Task: estimate the optB88-vdW//rev-vdW-DF2 result for the reaction MoCl4* → MoCl3* + Cl* on Mo(321) precovered with 12.6 NH per nm² (1.11 nm² cell) (remark: the same calculation in rev-vdW-DF2 missed its lab check on clean surfaces' barriers).
Answer: change in transition-state energy from the clean surface, with both energies relative to the gas 2.07 eV

Q: What does RPBE//rev-vdW-DF2 give for the cleavage of AlH(CH3)2* into Al(CH3)2* and H* on the (110) face of Al/Ni-terminated NiAl predosed with 2.4 acac per square nanometre (1.64 nm² cell, acac: acetylacetonate) (remark: the clean surface's cell may differ in width)?
A: The change in transition-state energy from the clean surface, with both energies relative to the gas is 0.67 eV.

Task: estimate the RPBE//rev-vdW-DF2 result for the reaction Ir(EtCp)(cod)* → Ir(cyclo[CCH2CH2CHCHCH2CH2CH])(EtCp)* + H* on Ir(211) precovered with 7.7 CO per nm² (1.82 nm² cell, cod: 1,5-cyclooctadiene) (remark: the barrier may be too high, as the path starts above the reactants' lowest state; the clean surface was searched harder than the layer; it binds differently on the clean surface).
Answer: change in transition-state energy from the clean surface, with both energies relative to the gas 4.38 eV

Q: What does optB88-vdW//rev-vdW-DF2 give for the splitting of surface-bound SiCl4 into adsorbed SiCl3 and one chlorine adatom on the silicon-terminated (111) face of CoSi2 precovered with 5.4 cobalt atoms per square nanometer (A = 1.12 nm²) (remark: the same calculation in rev-vdW-DF2 missed its lab check on clean surfaces' barriers; the program warned about an electronic state; the saddle is mainly another motion than the bond's breaking; it binds differently on the clean surface)?
A: The change in transition-state energy from the clean surface, with both energies relative to the gas is -1.41 eV.

Q: What does r2SCAN+rVV10//rev-vdW-DF2 give for AlH(CH3)2* → Al(CH3)2* + H* on Cl-precovered Al/Co-terminated CoAl(110) (6.6 Cl/nm²) (A = 0.91 nm²) (remark: the same calculation in rev-vdW-DF2 missed its lab check on clean surfaces' barriers; the slab's lower magnetic state isn't used; it binds differently on the clean surface)?
A: The change in transition-state energy from the clean surface, with both energies relative to the gas is 0.78 eV.

Task: estimate the optB88-vdW//rev-vdW-DF2 result for the reaction Si2Cl6* → SiCl2SiCl3* + Cl* on Ni-terminated δ-Ni2Si(100) (axes b < a < c) precovered with 3.8 Cl per nm² (1.05 nm² cell) (remark: the same calculation in rev-vdW-DF2 missed its lab check on clean surfaces' barriers; the layer rearranges into a higher form than its reference, and a lower one may exist; DFT didn't follow the whole path; the clean surface's value is doubtful).
Answer: change in transition-state energy from the clean surface, with both energies relative to the gas 0.07 eV

Q: What does r2SCAN+rVV10//rev-vdW-DF2 give for the reaction HCOOH* → HCO* + OH* on Rh(111) precovered with 1.9 (Cp) per nm² (A = 1.57 nm²) (remark: the same calculation in rev-vdW-DF2 missed its lab check on clean surfaces' barriers; the slab's lower magnetic state isn't used; the clean surface's cell may differ in width)?
A: The change in transition-state energy from the clean surface, with both energies relative to the gas is -0.15 eV.

Task: estimate the RPBE//rev-vdW-DF2 result for the reaction AlH3(N(CH3)3)* → AlH3* + N(CH3)3* on Al-terminated Al3Ti(110) precovered with 15.0 F per nm² (A = 1.4 nm²) (remark: the surface itself rearranges; counts from the reactant's rearranged layer; may include a further rebuilding of the surface; it binds differently on the clean surface).
Answer: change in transition-state energy from the clean surface, with both energies relative to the gas 1.53 eV